* monoclinic BaCuCrS3 (P21/m): r2SCAN meta-GGA average nearest-neighbor distance around S (CN = 3) 2.417 Å
* Sb2STe2 (P2/m): rev-vdW-DF2 average nearest-neighbor distance around S (CN = 3) 2.711 Å